Task: estimate the DFT-r2SCAN result for barium tantalum phosphide (Ba4TaP4) (P4_2/nmc).
Answer: average barium spin moment with its induced spin polarisation included 0.20 Bohr magnetons and average tantalum spin moment with its induced spin polarisation included 0.14 Bohr magnetons

Task: estimate the r²SCAN+U+rVV10 result for potassium sodium iron chloride (K3NaFeCl6) (C2/m).
Answer: average iron spin moment with its induced spin polarisation included 4 Bohr magnetons